{"formula": "the gas-phase ligand exchange Ni(CH2CHCH2)Cp + Si2H6 → NiHCp + CH2CHCH2SiH2SiH3", "xc": "ωB97X-D3(BJ)", "entropy of activation at 298 K and 1 bar (singlet pathway, from separated reactants) [J/(mol K)]": -157.2, "ZPE correction to the singlet barrier height measured from the isolated reactants [kJ/mol]": 2.4}
{"formula": "the gas-phase reaction Si(CH3)3(N(CH3)2) + Si(OH)3(Si(OH)3) → Si(CH3)3(Si(OH)3) + Si(OH)3(N(CH3)2)", "case": "second reactant: a molecular model of an oxygen vacancy, which is an Si-Si bond; surface modeled: silica", "xc": "ωB97X-D3(BJ)", "entropy of activation at 298 K and 1 bar (singlet pathway, from separated reactants) [J/(mol K)]": -247.9, "ZPE correction to the singlet barrier height measured from the isolated reactants [kJ/mol]": 15.8}
{"formula": "gas-phase reaction of Ir(CH2CHCH2)(CO)2 with SiH2Cl2 giving the oxidative-addition product Ir(CH2CHCH2)(SiH2Cl)Cl(CO)2", "xc": "ωB97X-D3(BJ)", "entropy of activation at 298 K and 1 bar (singlet pathway, from separated reactants) [J/(mol K)]": -186.5, "ZPE correction to the singlet barrier height measured from the isolated reactants [kJ/mol]": 4.2}
{"formula": "gas-phase reaction Si(CH3)3(OCH3) + Si(NH2)4 → Si(CH3)3(NH2) + Si(NH2)3(OCH3)", "case": "second reactant: a molecular model of an amino group; surface modeled: silicon nitride", "xc": "ωB97X-D3(BJ)", "entropy of activation at 298 K and 1 bar (singlet pathway, from separated reactants) [J/(mol K)]": -213.3, "ZPE correction to the singlet barrier height measured from the isolated reactants [kJ/mol]": 13.4}
{"formula": "gas-phase reaction Mo(cyclo[CH2CHCHCHCHCHCH])(CO)2 + HOSiH2OSiH2OH → MoH(cyclo[CH2CHCHCHCHCHCH])(OSiH2OSiH2OH)(CO)2", "case": "second reactant: a molecular model of a pair of neighbouring silanols; surface modeled: silica", "xc": "ωB97X-D3(BJ)", "entropy of activation at 298 K and 1 bar (singlet pathway, from separated reactants) [J/(mol K)]": -209.1, "ZPE correction to the singlet barrier height measured from the isolated reactants [kJ/mol]": -6.0}
{"formula": "gas-phase reaction SiCl3(CH2CH2CH3) + HOSiH2OSiH2OH → SiCl2(CH2CH2CH3)(OSiH2OSiH2OH) + HCl", "case": "second reactant: a molecular model of a pair of neighbouring silanols; surface modeled: silica", "xc": "ωB97X-D3(BJ)", "entropy of activation at 298 K and 1 bar (singlet pathway, from separated reactants) [J/(mol K)]": -206.7, "ZPE correction to the singlet barrier height measured from the isolated reactants [kJ/mol]": 4.2}
{"formula": "gas-phase reaction Ru(EtCp)(dmpd) + Si(OH)(NH2)3 → Ru(OSi(NH2)3)(dmpd) + EtCpH", "case": "second reactant: a molecular model of a silanol on nitride; surface modeled: silicon nitride; EtCpH: 1-ethylcyclopentadiene, dmpd: 2,4-dimethylpentadienyl", "xc": "ωB97X-D3(BJ)", "remark": "another of the model's groups binds in the highest saddle, which may lie too low", "entropy of activation at 298 K and 1 bar (singlet pathway, from separated reactants) [J/(mol K)]": -216.1, "ZPE correction to the singlet barrier height measured from the isolated reactants [kJ/mol]": -5.6}
{"formula": "gas-phase silylation reaction HfF4 + SiH2Cl2 → Hf(SiHCl2)F3 + HF", "xc": "ωB97X-D3(BJ)", "entropy of activation at 298 K and 1 bar (singlet pathway, from separated reactants) [J/(mol K)]": -149.9, "ZPE correction to the singlet barrier height measured from the isolated reactants [kJ/mol]": -0.8}
{"formula": "gas-phase protolysis Ir(acac)(CO)2 + HCOOH → Ir(HCOO)(CO)2 + Hacac", "case": "Hacac: acetylacetone (enol), acac: acetylacetonate", "xc": "ωB97X-D3(BJ)", "entropy of activation at 298 K and 1 bar (singlet pathway, from separated reactants) [J/(mol K)]": -162.5, "ZPE correction to the singlet barrier height measured from the isolated reactants [kJ/mol]": -8.9}
{"formula": "gas-phase oxidative addition Ir(hfac)(CO) + NH3 → IrH(hfac)(NH2)(CO)", "case": "hfac: hexafluoroacetylacetonate", "xc": "ωB97X-D3(BJ)", "entropy of activation at 298 K and 1 bar (singlet pathway, from separated reactants) [J/(mol K)]": -159.0, "ZPE correction to the singlet barrier height measured from the isolated reactants [kJ/mol]": -2.1}
{"formula": "the gas-phase abstraction Cu(iPr-amd) + CH3 → Cu(CH3CH(CH3)NC(CH2)NCH(CH3)CH3) + CH4", "case": "iPr-amd: N,N'-diisopropylacetamidinate", "xc": "ωB97X-D3(BJ)", "activation entropy at 298 K and 1 bar relative to the separated reactants on the doublet surface [J/(mol K)]": -141.1, "ZPE contribution to ΔH‡ relative to the separated reactants on the doublet surface [kJ/mol]": -2.5}
{"formula": "gas-phase oxidative addition RhCp + NH3 → RhH(NH2)Cp", "xc": "ωB97X-D3(BJ)", "ΔS_act at 298 K and 1 bar (triplet PES, separated reactants as reference) [J/(mol K)]": -127.7, "zero-point energy contribution to the activation enthalpy relative to the separated reactants on the triplet pathway [kJ/mol]": -5.7}
{"formula": "the gas-phase protolysis RhCl3 + HI → RhCl2I + HCl", "xc": "ωB97X-D3(BJ)", "remark": "a ground state's spin is unsure", "entropy of activation at 298 K and 1 bar (singlet pathway, from separated reactants) [J/(mol K)]": -142.8, "ZPE correction to the singlet barrier height measured from the isolated reactants [kJ/mol]": 1.8}
{"formula": "gas-phase reaction CoCp(CO) + B(OH)(OSiH3)2 → CoH(OB(OSiH3)2)Cp(CO)", "case": "second reactant: a molecular model of boron's hydroxyl; surface modeled: silica", "xc": "ωB97X-D3(BJ)", "ΔS_act at 298 K and 1 bar (triplet PES, separated reactants as reference) [J/(mol K)]": -172.1, "zero-point energy contribution to the activation enthalpy relative to the separated reactants on the triplet pathway [kJ/mol]": -13.5}
{"formula": "reaction of SiHCl3 with HI to form SiCl3I and H2 in the gas phase", "xc": "ωB97X-D3(BJ)", "entropy of activation at 298 K and 1 bar (singlet pathway, from separated reactants) [J/(mol K)]": -137.7, "ZPE correction to the singlet barrier height measured from the isolated reactants [kJ/mol]": 0.4}
{"formula": "gas-phase reaction HfCl4 + Si(OSiH3)3 → HfCl3 + SiCl(OSiH3)3", "case": "second reactant: a molecular model of an E′ centre, which is a threefold Si with an unpaired electron; surface modeled: silica", "xc": "ωB97X-D3(BJ)", "remark": "another of the model's groups binds in the highest saddle, which may lie too low", "activation entropy at 298 K and 1 bar relative to the separated reactants on the doublet surface [J/(mol K)]": -217.9, "ZPE contribution to ΔH‡ relative to the separated reactants on the doublet surface [kJ/mol]": 6.8}